Simulation summary

Compound	Functional	Remark	Enthalpy of reaction at 298 K [kJ mol⁻¹]
protonolysis reaction RuCl4(g) + HI(g) → RuCl3I(g) + HCl(g)	r2SCAN-D4//ωB97X-D3(BJ)	the same calculation in ωB97M-V missed its lab check on transition metals' reaction enthalpies; a ground state's spin is unsure	-37.8